Computed values

DyFeO3 (Pnma) by r2SCAN+U => lowest optical phonon frequency at Γ 80 cm-1
Zn₃MnS₄ (P3m1) by r2SCAN meta-GGA => lowest optical phonon frequency at Γ 52 cm-1
K₂SeS₂ (Cmc2₁) by r2SCAN+rVV10 => lowest optical phonon frequency at Γ 71 cm-1, max. Gamma-point phonon frequency (incl. LO/TO splitting) 377 cm-1, average frequency of the IR-active modes 123 cm-1
ordered GaTe₀.₂₅Se₀.₇₅ (P6₃mc) by r2SCAN+D4 => lowest optical phonon frequency at Γ 11 cm-1, max. Gamma-point phonon frequency (incl. LO/TO splitting) 303 cm-1, maximum principal static relative permittivity 10.87